Computed values

- bare W(110), bis(cyclopentadienyl)dimethylhafnium adsorbed on a full inhibitor layer of acetylacetone (enol) (bound by Hacac → C5H7O2* + ½ H2; 2.7 per nm²), less one molecule per cell,, 1.48 nm² cell: optB88-vdW//r2SCAN+rVV10 (remark: not checked against measurements) molecular adsorption energy (negative if bound) -1.56 eV
- Ni(EtCp)2 adsorbed on hydroxylated α-Al2O3(0001), with 15.3 bridging OH per nm², coverage 0.73 per nm², intact: rev-vdW-DF2//r2SCAN+rVV10 (remark: not checked against measurements) ΔE_ads (negative means binding) -0.87 eV
- amorphous Si3N4, surface groups: 4.3 NH2/nm² + 4.3 NH/nm², reaction Ru(tmm)(CO)3 → Ru(tmm)(CO)2* + CO (Ru(tmm)(CO)3 = tricarbonyl(trimethylenemethane)ruthenium) at a full inhibitor layer of benzoic acid (bound by PhCOOH + NH2* → C7H5O2* + NH3; 4.3 per nm²), A = 1.16 nm², P = 10 Pa: transition-state theory on HSE06-D3(BJ)//r2SCAN+rVV10 (remark: not checked against measurements; from a constrained structure, not a true saddle; its edge-sharing tetrahedra may be unusually reactive; one patch of a glass that a learned potential made; the slab has a lower form; with estimated vibrations) log10 k_fwd (k_fwd in s⁻¹, adsorbed reactant) at 250 °C -39.9
- the first intermediate in the aqueous cleavage of the Si-Si bond of SiH(SiH3)2-SiH3 (a cluster model of silicon) by NH2O⁻, 3 further explicit waters, etchant at 1 mol/L, associative path; at this point: adduct: ωB97M-V/SMD//B3LYP-D4 Wiberg bond index (WBI) for the Si-Si bond to the departing group 0.77, charge of the central Si in Knizia's intrinsic atomic orbital scheme 0.32 e, IAO charge q(Si) of the leaving atom 0.17 e, Si-O WBO (newly formed bond) 0.35
- the gas-phase dissociative ionization e⁻ + WSF2 → WF2⁺ + S + 2 e⁻: r2SCAN-D4//ωB97X-D3(BJ) (remark: not checked against measurements) minimum energy thermochemically required for the reaction at 0 K 14.00 eV
- Re2Al (space group I4/mmm), random substitution of rhenium by aluminum, c = 6.2/100 per lattice site, or 9% relative to Re sites only: r2SCAN on PBEsol geometries N(EF) 0.44 states/(eV atom)
- isolated slab with 8 metal-atom layers built from bulk P42/nmc ZrO2 in the (100) orientation, Miller indices referred to a 3.6 × 3.6 × 5.2 Å cell, 4 H2O adsorbed per 37 Å² surface cell on each side: one-shot HSE06 on r2SCAN+rVV10 orbitals and geometries (remark: this method missed its lab check; some molecules are loosely bound and turn easily; sensitive to the arrangement of H; the k-mesh can miss a band edge) ionisation energy from the bulk band edge (mean of both faces) 8.12 eV
- HfI4 adsorbed on bare α-MoO3(010), coverage 0.77 per nm², reacted: its Hf on 2 O, 1 of its I on 1 O, rearranged, and in the adsorbate 1 I-I bond formed: RPBE-D3//r2SCAN+rVV10 (remark: not checked against measurements; electrons probably enter the slab's conduction band, so it's sensitive to the cell and method; other products may be lower) reactive adsorption energy from the gas (negative if exothermic) -0.20 eV
- amorphous HfO2 with 6.7 F per nm², ligand transfer F* + In(CH3)3 → CH3* + InF(CH3)2, which hands CH3 to a top Hf atom (originally bonded to 5 F and 1 O), 1.19 nm² cell: ωB97M-V//r2SCAN+rVV10 (remark: not checked against measurements; one patch of a glass that a learned potential made; the surface is metastable, as it has a lower form) adsorption energy before reaction (negative if bound) -1.10 eV, energy of the adsorbed product state with respect to the separated reactants -0.51 eV, energy change of reaction at infinite separation of reactants and products, using the lowest-energy form of the surface found 1.02 eV
- O-site F dopant in amorphous InGaZnO (In/Ga/Zn = 2/3/1), replacing O that had bonds to Ga (1.91 Å), Zn (1.95 and 1.98 Å) and In (2.20 Å), n-type limit (EF at CBM), ½F2 and ½O2 reservoirs: HISS (remark: a learned potential made the glass; not checked against measurements; one site in one model; a lower form of another sort isn't counted) E^f (q = +1) 0.61 eV
- charge-compensated Lu-doped tetragonal ZrO2 (P42/nmc) with Lu on 6.25% of cation sites and vacancies on 1.56% of O sites, on a (111) polar-phase template at 0% epitaxial strain, in its own energetically favored orientation, one Zr30Lu2O63 quasirandom configuration: r2SCAN+rVV10 effective CN of Lu 7.5, average bond length of Lu 2.282 angstrom, effective CN of Zr 6.7, average bond length of Zr 2.156 angstrom, effective CN of O 3.4, average bond length of O 2.163 angstrom
- O_i in a-In-Zn-O (In:Zn = 1:1), EF = E_CBM, μ_O = ½E(O2), peroxide site, bond lengths at q = 0: O(1)–Zn 2.02 Å, O(1)–In 2.24 Å, O(2)–In 2.19 and 2.32 Å: HSE06 (relaxed in HSE06) (remark: a learned potential made the glass; not checked against measurements, and a related check on crystals missed; one site in one model; includes a lasting rearrangement of the glass) E^f (q = -1) 0.50 eV, E^f (q = -2) -0.44 eV
- gas-phase dissociative ionization e⁻ + TiF4(thf) → TiF3(thf)⁺ + F + 2 e⁻, thf: tetrahydrofuran: PBE0-D3(BJ)//ωB97X-D3(BJ) (remark: not checked against measurements) minimum energy thermochemically required for the reaction at 0 K 11.92 eV
- elementary step SiH2Br2* + * → SiH2Br* + Br* on tetragonal MoSi2(112) with Si termination: rev-vdW-DF2 bromine-silicon distance in the activated complex (bond being broken) 2.42 angstrom, imaginary frequency of the transition state (magnitude, rigid slab) 110 cm-1, net Bader charge of the adsorbate at the transition state -0.13 e, ZPE correction to Ea,fwd -0.03 eV
- amorphous InGaZnO4 quenched at 270 K/ps, O atom (bonded to 3 In and 1 Zn at 1.98 to 2.41 Å), quenched sample no. 6, free of defects: LAK on r2SCAN geometries (remark: such values missed their lab check; a learned potential made the glass) ¹⁷O quadrupolar coupling constant C_Q -2.24 MHz
- 180° domain wall on (11-20) in R3c LiTaO3, ferroelectric Y wall, ε11 = ε22 = +2% (3 ∥ polar axis): DFT-PBEsol (remark: not checked against measurements) DW energy 59.8 mJ/m², Ea for one-step motion of the whole domain wall, per unit area 15.5 mJ/m², ΔP across the domain wall 109.6 μC/cm2
- Cr(CO)6 adsorbed on bare TiSi2(001), Strukturbericht type C54, coverage 0.64 × 10¹⁴ cm⁻², molecular state: r2SCAN+rVV10 (remark: the thin slab distorts; the surface is metastable, as it has a lower form) E_def(surface) 0.66 eV, adsorbate contribution to the deformation energy 6.59 eV, interaction term of the adsorption energy, with adsorbate and surface in their deformed geometries -10.06 eV, nonlocal dispersion contribution to the adsorption energy -0.73 eV
- N(CH3)3 on Al/Ni-terminated NiAl(110): RPBE//rev-vdW-DF2 (remark: the same calculation in rev-vdW-DF2 missed its lab check) binding energy to the surface (negative if bound) -0.15 eV, formation energy relative to CH4(g), NH3(g) and H2(g) 3.02 eV
- amorphous multicomponent oxide with In, Ga and Zn cations in a mole ratio of 3:1:1, O atom (bonded to 1 In and 2 Ga at 1.85 to 2.12 Å), quenched sample no. 3, free of defects: r2SCAN with semicore states (remark: such values missed their lab check; a learned potential made the glass) ¹⁷O quadrupolar coupling constant C_Q 5.07 MHz
- polar orthorhombic ZrO2 whose cation sites are 6.25% Gd and 3.12% Ge, with 1.56% of the O sites vacant to compensate, stress-free, one Zr29Gd2GeO63 SQS, monodomain, 1 = long axis, 3 = polarization direction with fluorite as the nonpolar reference: r2SCAN+rVV10 (remark: not checked against measurements; functionals disagree widely) piezoelectric modulus d33 -1.8 pm/V, thin-film piezoelectric coefficient d33,f along c, substrate-clamped -3.08 pm/V
- amorphous SiO2 with 4.1 OH per nm², reaction O-H* + Ru(chd)(CO)3 → O-Ru(CO)3(chd·H)* (Ru(chd)(CO)3 = tricarbonyl(1,3-cyclohexadiene)ruthenium), 1.45 nm² cell: rev-vdW-DF2//r2SCAN+rVV10 (remark: r2SCAN+rVV10 missed its lab check on barriers; an approximate top, which may be no true saddle; one patch of a glass that a learned potential made; the slab has a lower form) activation barrier relative to the adsorbed state 0.77 eV, transition-state level, with the zero of energy at the separated reactants -0.04 eV
- gaseous Al(OSiH3), name: (siloxo)aluminium: ωB97X-D3(BJ) internuclear separation R(Al–O) 1.697 angstrom
- gas-phase oxidative insertion of Ru(tmm)(CO)2 into SiH4 to form RuH(SiH3)(tmm)(CO)2, tmm: trimethylenemethane: ωB97X-D3(BJ) (remark: a species has a lower, rearranged form; the bond is only partly broken in the product) Si···H distance for the cleaved bond in the product 1.70 angstrom, BO_Mayer(Si–H) of the broken bond in the product 0.50, interatomic distance R(Ru-Si) of the newly created bond in the product 2.51 angstrom, MBO(Ru–Si) for the new bond in the product 0.55, interatomic distance R(Ru-H) of the newly created bond in the product 1.65 angstrom, MBO(Ru–H) for the new bond in the product 0.43
- B at the Σ3 (112)[1-10] symmetric tilt grain boundary in fcc Rh, 1.41 solute atoms per nm²: DFT-r2SCAN (remark: this method missed its lab check) most negative segregation energy among the sites, from the most stable site in bulk Rh (negative = attractive) -1.08 eV